Computed values

Q: What does r2SCAN+rVV10 give for the reaction H2O(g) → OH* + H* (dissociative adsorption; OH goes to the Al atom and H to the N atom) at two bonded surface atoms (bare Al and bare N) on AlN(10-10) surface without adsorbates (surface cell area 1.23 nm²)?
A: The O-Al internuclear distance across the new bond in the optimized product structure is 1.72 Å and the H-N internuclear distance across the new bond in the optimized product structure is 1.02 Å.

Q: What does r2SCAN+rVV10 give for the ligand transfer F* + Sn(acac)2 → acac* + SnF(acac), which hands acac to a top Al atom (originally bonded to 5 F) on alpha-AlF<sub>3</sub> (01-12), 5-fold coordinated site (surface unit cell of 1.92 nm²)?
A: The equilibrium length of the newly formed O-Al bond in the optimized product structure is 1.78 Å.

Task: estimate the r2SCAN+rVV10 result for the ligand transfer O* + Hacac → O-H* + acac*, which hands acac to a top Al atom (originally bonded to 3 O) on bare α-Al2O3(0001) (1.37 nm² cell).
Answer: equilibrium length of the newly formed O-Al bond in the optimized product structure 1.81 Å and equilibrium length of the newly formed H-O bond in the optimized product structure 0.98 Å